Calculated properties

When the reaction SiH* → H* + Si* on Si-terminated hexagonal MoSi2(10-11) is calculated with harmonic transition-state theory on RPBE//rev-vdW-DF2, the 200 °C forward rate constant, log10(k/s⁻¹) is 6.9, the 300 °C forward rate constant, log10(k/s⁻¹) is 8.0, the 400 °C forward rate constant, log10(k/s⁻¹) is 8.8 and the log10(k_rev/s⁻¹) at 300 °C, per site at unit coverages is 6.9. When an O atom (bonded to 1 In and 4 Zn at 1.99 to 2.44 Å) in amorphous ternary oxide containing indium and zinc in a mole ratio of 1 to 3 (no defects, quench #4) is calculated with r2SCAN (remark: such values missed their lab check; a learned potential made the glass), the ¹⁷O quadrupolar coupling constant C_Q is 2.74 MHz and the electric-field-gradient (EFG) asymmetry η is 0.31. We ran PBE0-D3(BJ)/SMD//B3LYP-D4 with 12 explicit outer waters on the aqueous half-reaction [Cr(H2O)6]³⁺ + e⁻ ⇌ [Cr(H2O)6]²⁺ (remark: the method's mean absolute error on like measurements is 0.19 V) and found that its standard reduction potential vs. SHE is -0.35 V. We ran r2SCAN+rVV10 on the tetragonal (P42/nmc) phase of Hf0.5Zr0.5O2 doped with Cd on 3.12% of cation sites, with 1.56% of the O sites vacant for charge compensation (fully relaxed Zr16Hf15CdO63 supercell, one special quasi-random structure) (remark: this method missed its lab check) and found that its mean static dielectric constant at fixed strain is 59.2, its lowest eigenvalue of the clamped static dielectric tensor is 19.1, its median principal value of the static relative permittivity tensor, constant strain is 68.4 and its maximum principal value of the clamped static dielectric tensor (constant strain) is 90.0. We ran rev-vdW-DF2 on a Rh adatom on bare GaN(10-10) (remark: the same calculation in r2SCAN+rVV10 missed its lab check on metal adatoms) and found that its adatom adsorption energy, E_ads = E(slab+atom) − E(slab) − E(atom) is -3.424 eV. When an In atom (bonded to 5 O at 2.06 to 2.18 Å) in amorphous In-Ga-Zn-O (In:Ga:Zn = 10:1:1) (no defects, quench #1) is calculated with r2SCAN with semicore states (remark: such values missed their lab check, which had only other elements; a learned potential made the glass), the indium-115 quadrupolar coupling C_Q is 235 MHz. When the reaction Si-O + HCl → Si-Cl + H-O of one molecule with one Si-O bond in carbon-doped oxide (SiCOH) with two CH3 for every three Si (amorphous Si27C18O45H54 model) (scissile bond of 1.65 Å chosen to give a low-energy transition structure, attacked Si center bearing 3 O and 1 C, departing O 2-fold coordinated by Si with a bond angle of 127°) is calculated with PBE0-D3(BJ) on r2SCAN+rVV10 geometries (remark: the glass is a bond-switching model), the computed electronic gap of the cell at k = 0 before the gas molecule enters is 7.88 eV, the computed HOMO–LUMO gap of the reactant-complex cell at Γ is 7.93 eV, the computed supercell bandgap at the Γ point in the transition state is 7.47 eV and the computed zone-centre energy gap of the cell at the product geometry is 7.95 eV. When interstitial Si in PdSi [Pnma] (having pushed one Pd off its site) is calculated with RPBE + defect scattering theory (remark: not checked against measurements; less reliable, as a host atom has left its site), the direction-averaged residual resistivity per atomic percent in the dilute limit is 38.9 μΩ cm per at.%. We ran r2SCAN+rVV10 on the reaction SiHCl(g) → SiHCl* (addition to dangling bonds; the Si atom bridges the two sites) at an atom of a step's edge and a top atom bonded to it (bare C and bare Si) on H-covered 4H-SiC(0001) with bilayer steps, apart from the reacting sites (cell cross-section 2.62 nm² parallel to the surface) and found that its zero-point correction to ΔE_rxn, from the separated reactants to the product is 0.12 eV. When the reaction Si-H* + Si2H6 → Si-SiH3* + SiH4 on Si(110), with one H on each top Si atom (1.25 nm² cell) is calculated with ωB97M-V//r2SCAN+rVV10 with a CCSD(T) cluster correction (remark: not checked against measurements), the reaction energy to the adsorbed products, relative to the separated reactants is -0.45 eV, the reaction energy from the separated reactants to the separated products is -0.26 eV and the energy of desorption of the volatile product is 0.19 eV. When C on O's site next to Ge on Si's site in α-quartz SiO2 [P3221] (charge -1, spin 1/2, about C1 symmetry, nucleus: O with 2 Si at 1.59 to 1.63 Å, 2.76 Å from the atom with the most spin) is calculated with HSE06, the smallest-magnitude principal value of the ¹⁷O hyperfine tensor is -5.08 MHz, the ¹⁷O principal hyperfine coupling constant (middle by magnitude) is -5.50 MHz, the principal component of A(¹⁷O) with the largest absolute value is -9.27 MHz and the core contribution to the ¹⁷O Fermi contact term is 0.63 MHz. We ran LAK on r2SCAN geometries on an O atom (bonded to 2 Ga and 1 Zn; to 2 Ga and 2 Zn without the defect; 3.82 Å from the defect) at an O vacancy (charge +2; the missing O was bonded to 1 In, 1 Ga and 1 Zn; nearest metals Zn at 1.7 Å, Ga at 2.0 Å, In at 2.3 Å, Ga at 2.6 Å and Ga at 2.8 Å) in amorphous In-Ga-Zn oxide (In:Ga:Zn = 1:3:2) (remark: such values missed their lab check; a learned potential made the glass) and found that its ¹⁷O quadrupolar coupling constant C_Q is 5.05 MHz. We ran r2SCAN-D4//ωB97X-D3(BJ) on the process InBr3(CO)(g) + e⁻ → InBr2(CO)(g) + Br⁺(g) + 2e⁻ (remark: not checked against measurements) and found that its thermochemical reaction threshold ΔE(0 K) is 15.08 eV. When RhCl(CO) dissociation into RhCl and CO on the Si-terminated (011) surface of MnP-type RhSi (lattice axes b < a < c) is calculated with rev-vdW-DF2 (remark: this method missed its lab check; the barrier may be far too high, as the path may not begin at the reactant's lowest pose), the forward barrier Ea,fwd, referenced to the adsorbed reactant is 0.98 eV. When zinc blende GaN with Sc on 25% of the cation sites (stress-free, one quasi-random Ga36Sc12N48 cell) is calculated with HSE06 on r2SCAN+rVV10 geometries (remark: not checked against measurements), the relative energy (wurtzite phase = 0) is 65.6 meV per formula unit. When the gas-phase dissociation AuO⁺ → Au⁺ + O is calculated with ωB97M-V//ωB97X-D3(BJ) (remark: not checked against measurements; includes a large, rough spin-orbit shift), the ΔE_diss(0 K) is 1.27 eV. We ran RPBE-D3(0) on r2SCAN+rVV10 geometries on one Ar atom on free-standing graphene with a 21.8° tilt boundary of pentagons and heptagons (remark: r2SCAN+rVV10 missed its lab check on the few such cases measured; bonds of the sheet break open; partly strain, at r2SCAN+rVV10's lattice constant) and found that its permeation transition-state energy relative to the gas phase is 14.63 eV and its through-plane migration barrier (physisorbed state → TS) is 14.71 eV. When the As + Ag system (two neutral atoms in free space) (lowest-energy electronic solution found, vs. two non-interacting atoms) is calculated with scalar-relativistic ωB97M-V (remark: not checked against measurements), the interaction energy ΔE_int at 1.4 Å is 26.48 eV, the interaction energy ΔE_int at 1.5 Å is 16.38 eV, the interaction energy ΔE_int at 1.6 Å is 9.852 eV, the interaction energy ΔE_int at 1.8 Å is 2.821 eV, the interaction energy ΔE_int at 2 Å is -0.142 eV and the interaction energy ΔE_int at 2.2 Å is -1.293 eV. When polar orthorhombic (Pca21) Hf0.5Zr0.5O2 with La on 12.5% of the cation sites, Ge on 6.25% of the cation sites and compensating vacancies on 3.12% of the O sites (stress-free, one quasi-random Hf13Zr13La4Ge2O62 cell, single domain, axis 1 the long one and 3 along the polarization as counted from fluorite) is calculated with HSE06 (remark: not checked against measurements; the polar phase is strongly distorted), the elastic modulus C11 is 277 GPa, the elastic modulus C22 is 342 GPa, the elastic modulus C33 is 332 GPa, the elastic modulus C23 is 120 GPa, the elastic modulus C13 is 86 GPa and the elastic modulus C12 is 118 GPa. We ran transition-state theory on ωB97M-V//r2SCAN+rVV10 on imidazole adsorbed on amorphous HfO2 surface bearing 6.7 OH groups per nm² (cell footprint 1.19 nm²) (remark: not checked against measurements; one patch of a glass that a learned potential made) and found that its kB T² d ln k_des/dT for molecular desorption at 250 °C is 1.51 eV, its log10[k_des,mol (s⁻¹)] at 150 °C is -0.3, its log10[k_des,mol (s⁻¹)] at 250 °C is 3.1, its log10[k_des,mol (s⁻¹)] at 350 °C is 5.4 and its log10[k_des,mol (s⁻¹)] at 450 °C is 7.1. We ran HSE06 ΔSCF on an O atom (bonded to 2 Si at 1.63 Å with an angle of 135°; 4.0 Å from the defect's centre; 4.5 Å into the amorphous SiO2 from the interface) at interstitial H (charge +1; 6.7 Å into the amorphous SiO2 from the interface) in a stack of monoclinic HfO2(001) on amorphous SiO2 (remark: atoms' shifts narrowly missed their lab check; one small model of the interface; includes this model's interface dipole) and found that its O 1s XPS chemical shift from the mean line inside the monoclinic HfO2 layer of the defect-free stack is 2.73 eV. We ran ωB97M-V//ωB97X-D3(BJ) on gaseous YCl(SH) (name: chloro(sulfanyl)yttrium) (remark: not checked against measurements) and found that its adiabatic electron affinity is 1.55 eV. We ran harmonic transition-state theory on rev-vdW-DF2 on the reaction CH2C* → CH2* + C* on Si-terminated ZrSi2(021) (axes c < a < b) (remark: this method missed its lab check on barriers) and found that its 200 °C forward rate constant, log10(k/s⁻¹) is -1.6, its 300 °C forward rate constant, log10(k/s⁻¹) is 0.9, its 400 °C forward rate constant, log10(k/s⁻¹) is 2.7 and its log10(k_rev/s⁻¹) at 300 °C, per site at unit coverages is -2.6. When an O atom (bonded to H and C; donating an H bond to O) of intact adsorbed hexafluoroacetylacetone (enol) on bare α-Al2O3(0001) (coverage 0.73 per nm²) is calculated with r2SCAN on r2SCAN+rVV10 geometries (remark: at best metastable, as a reacted form is lower; a bond of the surface opens), the ground-state partial charge on O from Bader analysis is -1.21 e, the net Bader charge of the core-ionized oxygen atom, core-hole charge included is -0.72 e and the gain in QTAIM electron population of the adsorbate due to the core hole (exaggerates the charge transfer) is 0.17.